Simulation summary

When an ordered monolayer of the alkyne C10H18 (R-C≡CH → RCC* + ½ H2, R = octyl) on adsorbate-free Ta(110) surface (5.21 × 10¹⁴ molecules/cm², 2 per cell) is calculated with rev-vdW-DF2 (remark: this kind of calculation missed its lab check; such tilts were far too large), the average tilt of the tails away from the perpendicular to the surface is 10 deg. When an ordered monolayer of the carboxylic acid C7HF5O2 (R-COOH → RCOO* + ½ H2, R = pentafluorophenyl) on adsorbate-free W(110) surface (4.04 × 10¹⁴ molecules/cm², 2 per cell) is calculated with rev-vdW-DF2 (remark: this kind of calculation missed its lab check; such tilts were far too large), the average tilt of the tails away from the perpendicular to the surface is 5.5 deg. When an ordered monolayer of the phosphonic acid C18H39O3P (R-PO(OH)2 → RPO3H* + ½ H2, R = octadecyl) on bare WC(0001), ending in W (3.9 × 10¹⁴ molecules/cm², 2 per cell) is calculated with rev-vdW-DF2 (remark: this kind of calculation missed its lab check; such tilts were far too large), the average tilt of the tails away from the perpendicular to the surface is 47.5 deg. We ran rev-vdW-DF2 on an ordered monolayer of the carboxylic acid C13H10O2 (R-COOH → RCOO* + H*, R = biphenyl-4-yl, H* on a surface anion) on clean AlN(10-10) surface (4.32 × 10¹⁴ molecules/cm², 2 per cell) (remark: this kind of calculation missed its lab check; such tilts were far too large) and found that its average tilt of the tails away from the perpendicular to the surface is 27 deg.